Calculated properties

We ran r2SCAN on tetragonal MgHgZn2S4 (space group I-4) and found that its crystallographic density Dx is 4.61 g/cm^3, its decomposition energy (negative if stable) is 24 meV per atom and its cohesive energy of the solid is 3.06 eV/atom. We ran r2SCAN on triclinic CsK4BaMg8Ga8(NO)F48·2H2O (space group P1) and found that its crystallographic density Dx is 3.33 g/cm^3, its decomposition energy (negative if stable) is 19 meV per atom and its cohesive energy of the solid is 4.43 eV/atom.